{"compound": "YCu2ScO4", "space_group": "#164", "method": "r2SCAN meta-GGA", "pressure dependence ∂νi/∂P of the highest-frequency vibration [cm-1/GPa]": 6.3, "mode Grüneisen parameter of the highest-frequency phonon": 1.12, "min. Grüneisen γ (modes ≥ 50 cm-1)": -0.5, "K [GPa]": 131}
{"compound": "mitrofanovite Pt3Te4", "method": "r²SCAN+rVV10", "pressure dependence ∂νi/∂P of the highest-frequency vibration [cm-1/GPa]": 2.9, "mode Grüneisen parameter of the highest-frequency phonon": 0.89, "min. Grüneisen γ (modes ≥ 50 cm-1)": 0.15, "K [GPa]": 54}
{"compound": "ZrNiGa", "space_group": "#189", "method": "r2SCAN meta-GGA", "pressure dependence ∂νi/∂P of the highest-frequency vibration [cm-1/GPa]": 3.3, "mode Grüneisen parameter of the highest-frequency phonon": 2.11, "min. Grüneisen γ (modes ≥ 50 cm-1)": 1.2, "K [GPa]": 153}
{"compound": "Mg4Sb2O9", "space_group": "#165", "method": "r2SCAN meta-GGA", "pressure dependence ∂νi/∂P of the highest-frequency vibration [cm-1/GPa]": 4.9, "mode Grüneisen parameter of the highest-frequency phonon": 1.03, "min. Grüneisen γ (modes ≥ 50 cm-1)": 0.46, "K [GPa]": 156}
{"compound": "KAsO2", "space_group": "#57", "method": "r2SCAN meta-GGA", "pressure dependence ∂νi/∂P of the highest-frequency vibration [cm-1/GPa]": 6.0, "mode Grüneisen parameter of the highest-frequency phonon": 0.15, "min. Grüneisen γ (modes ≥ 50 cm-1)": 0.1, "K [GPa]": 21}
{"compound": "CoRu7", "space_group": "#187", "method": "r2SCAN meta-GGA", "pressure dependence ∂νi/∂P of the highest-frequency vibration [cm-1/GPa]": 2.2, "mode Grüneisen parameter of the highest-frequency phonon": 2.70, "min. Grüneisen γ (modes ≥ 50 cm-1)": 1.9, "K [GPa]": 311}
{"compound": "LiY2Ti2O5S2", "space_group": "#71", "method": "r2SCAN meta-GGA", "pressure dependence ∂νi/∂P of the highest-frequency vibration [cm-1/GPa]": 7.2, "mode Grüneisen parameter of the highest-frequency phonon": 1.69, "min. Grüneisen γ (modes ≥ 50 cm-1)": -4.8, "K [GPa]": 136}
{"compound": "BaHf2O5", "space_group": "C2/m", "method": "r2SCAN meta-GGA", "pressure dependence ∂νi/∂P of the highest-frequency vibration [cm-1/GPa]": 7.7, "mode Grüneisen parameter of the highest-frequency phonon": 1.21, "min. Grüneisen γ (modes ≥ 50 cm-1)": -1.5, "K [GPa]": 126}
{"compound": "antiperovskite Co3SnC", "space_group": "Pm-3m", "method": "r2SCAN meta-GGA", "pressure dependence ∂νi/∂P of the highest-frequency vibration [cm-1/GPa]": 5.0, "mode Grüneisen parameter of the highest-frequency phonon": 1.87, "min. Grüneisen γ (modes ≥ 50 cm-1)": 1.62, "K [GPa]": 218}
{"compound": "Ti2Ru3Sb2", "space_group": "R3m", "method": "r2SCAN meta-GGA", "pressure dependence ∂νi/∂P of the highest-frequency vibration [cm-1/GPa]": 1.9, "mode Grüneisen parameter of the highest-frequency phonon": 1.37, "min. Grüneisen γ (modes ≥ 50 cm-1)": 1.22, "K [GPa]": 193}
{"compound": "ordered Mg0.5Zn0.5Se", "space_group": "#8", "method": "r²SCAN+rVV10", "pressure dependence ∂νi/∂P of the highest-frequency vibration [cm-1/GPa]": 7.2, "mode Grüneisen parameter of the highest-frequency phonon": 1.37, "min. Grüneisen γ (modes ≥ 50 cm-1)": -1.9, "K [GPa]": 59}
{"compound": "Bi4MnS7", "space_group": "C2/m", "method": "r2SCAN meta-GGA", "pressure dependence ∂νi/∂P of the highest-frequency vibration [cm-1/GPa]": -1.1, "mode Grüneisen parameter of the highest-frequency phonon": -0.14, "min. Grüneisen γ (modes ≥ 50 cm-1)": -0.85, "K [GPa]": 37}